Formula & System & Functional & Remark & ΔE$_{B}$(Hf 4f7/2) relative to the substrate line [eV] \\
\hline
fluorinated monoclinic HfO$_{2}$($\bar{1}$11) with a surface F density of 18.3 × 10¹⁴ cm⁻² & surface Hf atom (bonded to 4 F and 4 O; 2.2 Å below the adsorbate-free surface's top heavy atom) beside intact adsorbed acetic acid, adsorption density 0.76 nm⁻² & PBEsol ΔSCF on r²SCAN+rVV10 geometries & its lab check passed, but had no case like this; the surface is metastable, as it has a lower form; a bond of the surface opens; less sure for a transition metal in a compound & 0.87 \\